At the ωB97X-D3(BJ) level, the complex of Nb(SiH₃)I₄ with SiH₃I resulting from gas-phase silyl group transfer between NbI₅ and Si₂H₆ (singlet) shows a Si-I distance (bond that the reaction forms) of 2.45 Å and a Si-I Mayer bond order (bond that the reaction forms) of 1.04.

According to ωB97X-D3(BJ), the gas-phase addition OsO4 + SiH4 → OsH(O)3(SiH3O) has an activation entropy at 298 K and 1 bar (from separated reactants, singlet path) of -125.8 J/(mol K) and a zero-point contribution to the activation enthalpy (from separated reactants, singlet path) of 7.8 kJ/mol.

According to G0W0 from r²SCAN + r²SCAN relaxation energies, a C substitutional on O in alpha-Al₂O₃ (remark: the host's gap may be too narrow; not converged with the cell's size; not checked against measurements) has a transition level above valence band (-1/-2) of 6.50 eV.

According to PBEsol, wurtzite Al0.67Sc0.33N with Y on 8.33% of the cation sites ((0001) film at +2% biaxial strain, one quasi-random Al28Sc16Y4N48 cell, single domain) (remark: not checked against measurements) has a piezoelectric constant e33 of 3.66 C/m², a piezoelectric constant e31 of -0.81 C/m², a piezoelectric constant e15 of -0.15 C/m² and a piezoelectric constant e31,f of a clamped film of -4.46 C/m².

At the r²SCAN ΔSCF on r²SCAN+rVV10 geometries level, a surface Hf atom (bonded to 6 O, and to N of the adsorbate; 1.5 Å below the adsorbate-free surface's top heavy atom) beside intact adsorbed HfCp(NMe2)3 on hydroxylated monoclinic HfO2(-111), with 2.3 terminal OH and 2.3 bridging OH per nm² (coverage 0.76 per nm²) (remark: its lab check passed, but had no case like this; less sure for a transition metal in a compound) shows a core-level Hf 4f7/2 binding-energy shift (relative to the substrate's own line) of 0.13 eV, an initial-state part of the Hf 4f7/2 shift (relative to the substrate's own line) of 0.14 eV and a final-state (screening) part of the Hf 4f7/2 shift (relative to the substrate's own line) of -0.01 eV.

At the harmonic transition-state theory on RPBE//rev-vdW-DF2 level, the reaction OOH* → OH* + O* on Ir(111) (remark: no saddle was found on the path) shows a log10 of the backward rate constant in s⁻¹ (300 °C, per site at unit coverages) of -5.4.

At the r²SCAN-D4//ωB97X-D3(BJ) level, the gas-phase dissociative ionization e⁻ + SiCpCl → SiCp⁺ + Cl + 2 e⁻ (remark: not checked against measurements) shows a thermochemical threshold energy at 0 K of 9.57 eV.

According to HSE06 on r²SCAN geometries, an In atom (bonded to 6 O; 2.84 Å from the defect) at an O vacancy holding two H (charge 0; as two H on metals; the missing O was bonded to 1 In and 2 Ga; nearest metals Ga at 1.8 Å, In at 2.1 Å, Ga at 2.9 Å, Ga at 3.0 Å and Ga at 3.3 Å) in amorphous InGaO_x (In/Ga = 1/1) (remark: such values missed their lab check, which had only other elements; a learned potential made the glass; includes a lasting rearrangement of the glass) has a quadrupole coupling C_Q of ¹¹⁵In of 323 MHz.

According to optB88-vdW//rev-vdW-DF2, Al(CH₃) adsorbed on Pt(111) (1.29 nm² cell) (remark: not checked against measurements; the surface itself rearranges; a forced packing, past saturation) has a mean formation energy per adsorbate (10.9 per nm², against Al(s), CH4(g) and H2(g)) of -1.13 eV.

At the PBE0-D3(BJ) level, gaseous RuO2 shows a dipole moment of 1.71 D, a HOMO energy of -7.86 eV, a calculated HOMO-LUMO gap of 3.71 eV, a zero-point energy of 13.2 kJ/mol and a standard entropy at 298 K of 265 J/(mol K).

At the LAK on r²SCAN geometries level, an O atom (bonded to 3 In; 2.67 Å from the defect) at interstitial H (charge -1; as H on metal; nearest metals In at 1.8 Å, In at 1.9 Å, Ga at 2.8 Å, In at 3.4 Å and Ga at 3.5 Å) in amorphous multicomponent oxide with In, Ga and Zn cations in a mole ratio of 2:1:1 (remark: such values missed their lab check; a learned potential made the glass; usually not the lowest form at this charge) shows a quadrupole coupling C_Q of ¹⁷O of 4.33 MHz.

At the RPBE//rev-vdW-DF2 level, the reaction of gaseous Ni(CO)₄ with 2/3 Si₃H₈(g) to give solid NiSi₂, 4 CO(g) and 8/3 H₂(g) (remark: this method missed its lab check, putting depositions too far uphill) shows an electronic reaction energy of 1.56 eV, a reaction free energy with each gas at 1 bar (200 °C) of -1.56 eV, a reaction free energy with each gas at 1 bar (300 °C) of -2.15 eV and a reaction free energy with each gas at 1 bar (400 °C) of -2.73 eV.